First-principles data

Formula & Symmetry & Case & Functional & Remark & Result \\
\hline
β-Si$_3$N$_4$(0001) with 6.0 NH$_2$/nm² and 6.0 NH/nm² & - & band of the Si-N stretch of NH bonded to Hf and Si (mixed with the motion of the slab's own bonds; one mode per cell) at the reacting site after the step N-H* + Hf(NMe2)4 → N-Hf(NMe2)3* + HNMe2, lateral cell size 1.5 nm² & DFT (PBEsol) & such values missed their lab check in r2SCAN+rVV10; the product may have lower forms & harmonic vibrational frequency 868 cm⁻¹ \\
the gas-phase dissociation TiOCl⁻ → TiO + Cl⁻ & - & - & ωB97M-V//ωB97X-D3(BJ) & not checked against measurements & dissociation energy at 0 K 2.55 eV \\
BaCu$_2$P$_4$ & Fddd & structure optimized with r2SCAN, axes chosen so that c > b > a & DFT (r2SCAN) & - & resistivity–mean free path product for transport along a, constant-λ approximation 106 ×10⁻¹⁶ Ω m²; b-axis ρ₀λ figure of merit in the constant-mean-free-path approximation 90.3 ×10⁻¹⁶ Ω m²; ρλ along the c axis at constant λ 98.2 ×10⁻¹⁶ Ω m²; ρλ (constant λ, from direction-averaged σ) 97.6 ×10⁻¹⁶ Ω m² \\
adsorbate-free Ru(0001) against model SiOCH (methylated a-SiO$_2$, 2.8 Si-bound CH$_3$ and 1.4 OH per square nanometre) & - & initial uptake of tricarbonyl(1,3-cyclohexadiene)ruthenium after the inhibitor acetic acid (100 Pa; a full layer wherever it stays), P$_{prec}$ = 10 Pa & transition-state theory on rev-vdW-DF2//r2SCAN+rVV10 (no better than guessing on published processes) & this method missed its lab check on sticking probabilities; first steps on ideal surfaces, not a film's selectivity; one patch of a glass that a learned potential made; the slab may have a lower form; this approach missed its lab check on selectivity; uptake on Ru(0001) is rough; uptake on SiOCH may be too high & log10 of the uptake rate ratio of Ru(0001) to SiOCH at 150 °C -13.9; log10 of the uptake rate ratio of Ru(0001) to SiOCH at 250 °C -11.9; log10 of the uptake rate ratio of Ru(0001) to SiOCH at 350 °C -10.5 \\
AlMe2Cl adsorbed on fluorinated bixbyite In2O3(111), with 10.1 F per nm² & - & coverage 0.56 per nm², intact & r2SCAN+rVV10 & one of several forms of this termination; a bond of the surface opens & shortest Cl(adsorbate)-In(surface) bond length 2.50 Å; shortest Al(adsorbate)-F(surface) bond length 1.76 Å; largest Al-Cl bond length change upon adsorption 0.254 Å; largest Al-C bond length change upon adsorption 0.011 Å \\
c-Si & - & zirconium interstitial (Zr$_{\mathrm{i}}$), charge 0, spin 1, about C3v symmetry, nucleus: Si with 4 Si at 2.33 to 2.49 Å and 1 Zr at 2.82 Å, 2.82 Å from the atom with the most spin, mean of 3 alike & hybrid DFT (HSE06) & the ground state is unsure; not fully relaxed; the isotropic part lacks core polarization & smallest-magnitude principal value of the ²⁹Si hyperfine tensor -2.14 MHz; ²⁹Si principal hyperfine coupling constant (intermediate in magnitude) 4.25 MHz; largest-magnitude principal value of the ²⁹Si hyperfine tensor 4.91 MHz \\
gas-phase dissociative ionization e⁻ + TeCl(SMe) → TeCl⁺ + SMe + 2 e⁻ & - & - & CCSD(T)//ωB97X-D3(BJ) & not checked against measurements & thermodynamic threshold energy at 0 K 11.04 eV \\
gaseous BiH3 & - & name: bismuth trihydride & r2SCAN-D4//ωB97X-D3(BJ) & not checked against measurements & ionisation energy (vertical) 9.83 eV; adiabatic ionisation potential (AIP) for forming the rearranged cation 8.39 eV \\